First-principles data

gas-phase ligand exchange Pt(CH3)2(cod) + AlH3 → PtH(CH3)(cod) + AlH2(CH3), cod: 1,5-cyclooctadiene | ωB97X-D3(BJ) | length of the new platinum–hydrogen bond in the first reaction product 1.59 Å | Mayer bond order of the first product's new platinum–hydrogen bond 0.92 | net atomic charge of Pt in the first product by Hirshfeld partitioning 0.27 e | newly formed Al–C bond distance in product 2 1.95 Å | Mayer bond order (MBO) of the newly formed Al–C bond in the second product 1.07 | Hirshfeld charge on Al in the second product 0.52 e
metathesis reaction PtF6 + Si2H6 → PtHF5 + SiH3SiH2F in the gas phase | ωB97X-D3(BJ) (remark: a species has a lower, rearranged form) | length of the new platinum–hydrogen bond in the first reaction product 1.54 Å | Mayer bond order of the first product's new platinum–hydrogen bond 0.87 | net atomic charge of Pt in the first product by Hirshfeld partitioning 0.90 e
gaseous PtH⁺, singlet, cation of: platinum monohydride | ωB97X-D3(BJ) (remark: the ion may have a lower form) | Pt–H distance 1.505 Å